Calculated properties

| formula | case | functional | remark | energy relative to the polar o-phase (Pca2_1) film [meV per formula unit] |
|---|---|---|---|---|
| Hf0.5Zr0.5O2, tetragonal, S.G. P42/nmc, 6.25% of cation sites occupied by Ce | epitaxial constraint: polar phase (001), biaxial strain -1%, orientation of lowest energy for this phase, 1 SQS, Hf15Zr15Ce2O64 | r²SCAN | the same calculation in r2SCAN+rVV10 missed its lab check | 44.9 |
| orthorhombic antipolar ZrO2 (space group No. 61, Pbca) containing barium on 3.12% of its cation sites and charge-balancing oxygen vacancies on 1.56% of its O sites | epitaxial constraint: polar phase (111), biaxial strain +3%, orientation of lowest energy for this phase, 1 SQS, Zr31BaO63 | HSE06 on r²SCAN+rVV10 geometries | not checked against measurements | 11.1 |
| polar orthorhombic (Pca21) HfO2 with Si on 6.25% of the cation sites | epitaxial constraint: polar phase (111), biaxial strain +2%, orientation of lowest energy for this phase, 1 SQS, Hf30Si2O64 | GGA-PBEsol | not checked against measurements; the polar phase is strongly distorted; the best-oriented polar phase is strongly distorted | 0.0 |
| yttrium and tantalum co-doped ZrO2, monoclinic P21/c polymorph, 6.25% and 6.25% of cation sites respectively | epitaxial constraint: polar phase (001), biaxial strain -2%, orientation of lowest energy for this phase, 1 SQS, Zr28Y2Ta2O64 | HSE06 on r²SCAN+rVV10 geometries | not checked against measurements | -42.7 |
| orthorhombic antipolar Hf0.5Zr0.5O2 (space group No. 61, Pbca) containing calcium on 3.12% of its cation sites and charge-balancing oxygen vacancies on 1.56% of its O sites | epitaxial constraint: polar phase (111), biaxial strain +2%, orientation of lowest energy for this phase, 1 SQS, Zr16Hf15CaO63 | GGA-PBEsol | not checked against measurements | -2.3 |
| polar orthorhombic (Pca21) Hf0.5Zr0.5O2 with Ti on 6.25% of the cation sites | clamped to the polar phase's (111) plane at -2% biaxial strain, in its own lowest orientation, one quasi-random Hf15Zr15Ti2O64 cell | r²SCAN | not checked against measurements | -0.3 |
| polar o-phase (Pca21) Hf0.5Zr0.5O2 containing uncompensated O vacancies at a site concentration of 1.56% | epitaxial constraint: polar phase (001), biaxial strain -2%, orientation of lowest energy for this phase, 1 SQS, Hf16Zr16O63 | GGA-PBEsol | not checked against measurements | -21.3 |
| monoclinic P21/c ZrO2 with 6.25% cation-site Al doping and 1.56% of O sites vacant for charge compensation | epitaxial constraint: polar phase (001), biaxial strain 0%, orientation of lowest energy for this phase, 1 SQS, Zr30Al2O63 | GGA-PBEsol | not checked against measurements | -36.5 |